DFT results

## CsCo2Se2 (I4/mmm), Zn substituting for Co, 10% Zn
HSE06 hybrid DFT results
density of states within about 0.4 eV of the Fermi energy: 0.005 states/eV per atom
net spin magnetic moment per cell: 22 μB
largest atomic spin magnetic moment: 2.492 μB

## tetragonal InPd6Ti (P4/mmm, No. 123), neutral In-on-Ti antisite (In_{Ti}), 32 atoms/cell
rMS-RPBEl results
density of states within about 0.4 eV of the Fermi energy: 0.591 states/eV per atom

## orthorhombic CaMg4Rh (Pmma, No. 51)
r2SCAN+SOC results
density of states within about 0.4 eV of the Fermi energy: 0.506 states/eV per atom

## rhombohedral OPt6S7 (R32, No. 155)
r2SCAN-L results
density of states within about 0.4 eV of the Fermi energy: 1.008 states/eV per atom

## tetragonal Cd2OTe (I-42d, No. 122)
r2SCAN+D3(BJ) results
density of states within about 0.4 eV of the Fermi energy: 0.165 states/eV per atom

## NbMo2Pt (P42/mmc)
r2SCAN meta-GGA results
density of states within about 0.4 eV of the Fermi energy: 1.079 states/eV per atom

## trigonal AsO6PbPt (P312, No. 149)
DFT-LDA results
density of states within about 0.4 eV of the Fermi energy: 0.394 states/eV per atom

## rhombohedral Ir3Ti4 (R-3, No. 148)
HSE06 hybrid DFT results
density of states within about 0.4 eV of the Fermi energy: 0.726 states/eV per atom

## MgPd3Au12 (P4/mmm)
GGA-PBEsol results
density of states within about 0.4 eV of the Fermi energy: 0.334 states/eV per atom

## A15 PdV3, Zn-for-vanadium substitution (Zn_{V}), x_Zn = 4.17%
MVS results
density of states within about 0.4 eV of the Fermi energy: 1.141 states/eV per atom

## δ-Pd2Al3 (P-3m1)
HSE06 hybrid DFT results
density of states within about 0.4 eV of the Fermi energy: 0.202 states/eV per atom

## WRh2 (P21/m)
WC results
density of states within about 0.4 eV of the Fermi energy: 0.724 states/eV per atom

## rhombohedral Al2Zn13 (R-3m, No. 166), neutral Zn-site vacancy (V_{Zn}) (9-fold site), 30 atoms/cell
HSE06 hybrid DFT results
density of states within about 0.4 eV of the Fermi energy: 0.272 states/eV per atom

## BaLaAu2Zn2 (P-3m1), Ga substituting for Zn, 1 in 8
r2SCAN+SOC results
density of states within about 0.4 eV of the Fermi energy: 0.664 states/eV per atom

## hexagonal AgLa5Pb3 (P63/mcm, No. 193), Ca-for-La substitution (Ca_{La}) (14-fold site), site fraction 1/20
HSE06 hybrid DFT results
density of states within about 0.4 eV of the Fermi energy: 0.686 states/eV per atom

## Mo3Ge4Si2 (C2/m), As substituting for Ge (next to 3 Ge, 5 Mo and 2 Si), 1 in 12
GGA-PBEsol results
density of states within about 0.4 eV of the Fermi energy: 0.220 states/eV per atom